First-principles data

Co4AlIn2Ge (space group Pmmm), +4.5% biaxial strain in the (001) plane, other dimensions held / CHGNet 0.3.0 (machine-learned potential) / lowest optical phonon at the zone centre (negative if imaginary) -121.0 cm⁻¹
MoWGe4 (space group Cmmm) / HSE06 / lowest optical phonon at the zone centre (negative if imaginary) 136.0 cm⁻¹
Zr4V3CrGe4 (space group C2/m), at 5 gigapascals / PBEsol / lowest optical phonon at the zone centre (negative if imaginary) -30.14 cm⁻¹
SbTe (space group I4/mmm) / HSEsol / lowest optical phonon at the zone centre (negative if imaginary) 63.61 cm⁻¹